Calculated properties

Compound & Space group & Functional & Mean atomic volume [Å^3/atom] \\
\hline
Cs2Co(SO4)2·6H2O & P21/c & r2SCAN+U & 11.7 \\
trigonal RbCdInCl6 & P312, #149 & r2SCAN+rVV10 & 30.6 \\
YFe6Al6 & Immm & r2SCAN & 14.2 \\
Rb4CoH6 & Im-3m & r2SCAN & 24.1 \\
rhombohedral Bi3AmRu4O14 & R-3m, #166 & r2SCAN & 12.5 \\
monoclinic IrAsS4 & C2/m, #12 & r2SCAN+rVV10 & 19.2 \\
orthorhombic SrFeAl4 & Pmma, #51 & r2SCAN & 19.4 \\
Mg8Zn & I4/mmm & r2SCAN & 21.4 \\
monoclinic GaZr2Te4 & C2/m, #12 & r2SCAN+rVV10 & 30.6 \\
hexagonal Ba3Ca3As2P4 & P-62m, #189 & r2SCAN+rVV10 & 29.2 \\
monoclinic Na3SiS3 & P21/c, #14 & r2SCAN & 21.6 \\
tetragonal HfVO4 & I41md, #109 & r2SCAN+U & 11.2 \\
monoclinic Ca8MgPt2 & C2/m, #12 & r2SCAN & 32.1 \\
AuTi5N4 & R-3m & r2SCAN & 11.0 \\
monoclinic AgCuCl4 & C2/c, #15 & r2SCAN+rVV10 & 23.1 \\
triclinic (Br3)(AsF6) & P-1, #2 & r2SCAN+rVV10 & 18.8 \\